DFT results

Within DFT (PBEsol), tetragonal Au2 Ba1 In1 Sn1 [#119] is found to have a volume of 25.5 Å³ per atom.
cubic Cr1 F6 Na1 [#225] was studied in SevenNet-l3i5 (machine-learned potential), where its volume equals 17.7 Å³ per atom.